Calculated properties

With PBEsol ΔSCF on r2SCAN geometries, we obtain for a Hf–O defect pair (Hf$_{In}$–O$_{i}$) in indium gallium zinc oxide (space group P2/m) (Ga and Zn ordered in rows, charge +1, on the In site with 6 O at 2.17 to 2.23 Å and the O site with 1 Ga at 1.94 Å and 3 In at 2.21 to 2.23 Å, atom: O with 1 O at 1.46 Å, 1 Ga at 1.98 Å and 1 Hf at 2.19 Å, part of the defect) (remark: such values missed their lab check) an O 1s BE shift referenced to the mean over O sites in the pristine host of 1.94 eV.